DFT results

DFT-PBE gives copper iron tin sulphide (Fmm2) (+1.5% (001) biaxial strain) a largest spin moment on one atom of 3.122 μB, an energy relative to the unstrained cell of 2.101 meV/atom and a mean in-plane stress, positive in tension of 1.175 GPa.
DFT (LDA) gives Mn2PCl (P-6m2) (at the lattice parameters of Mn2AsCl) a largest spin moment on one atom of 4.276 μB.
mBJ gives MnCdTe2 (R3m) (magnetic moments reversed on every other (10-11) plane) a largest spin moment on one atom of 4.267 μB.
HSEsol gives manganese metagermanate (R3c) (under 10 GPa pressure) (remark: not the ground state) a largest spin moment on one atom of 4.561 μB. As measured, MnGeO3 (orthorhombic, Pbca) at ambient pressure has an ordered moment of 4.37 μB (for Mn, 1.1 K, Mn I site).
DFT (LDA) gives MnZnSb2O7 (C2) (under uniaxial strain of +0.8% in the [010] direction) a largest spin moment on one atom of 4.654 μB, an energy relative to the unstrained cell of 0.080 meV/atom and a uniaxial stress, positive in tension of 0.268 GPa.
DFT-PBEsol predicts that Fe2Pt3Ni3 (P4mm) (under uniaxial strain of +1% in the [001] direction) has a largest spin moment on one atom of 3.058 μB.
DFT-PBE predicts that V13MnCo12 (R-3m) has a largest spin moment on one atom of 0.000 μB.
DFT (LDA) predicts that FeAlO3 (R32) (under 6 GPa pressure) has a largest spin moment on one atom of 3.785 μB.